DFT results

## RuSi$_{51}$ in R3
r²SCAN results
magnetic moment: 0.0 μB per atom

## BN: monolayer hexagonal BN with 2 O added, and 1 B and 2 N removed, structure 957f96
PBEsol results
energy relative to the starting structure: -2.38 eV

## InOBr in Pmmn, (001) surface
HSE06, with the vacuum from r2SCAN+rVV10 results
E$_{vac}$ − E$_{VBM}$ (HSE06): 7.92 eV
EA (HSE06): 4.66 eV

## In2O3: In2O3 with 3 O and 1 H added, in charge state −1, structure 5855f0
PBEsol results
energy relative to the starting structure: -0.15 eV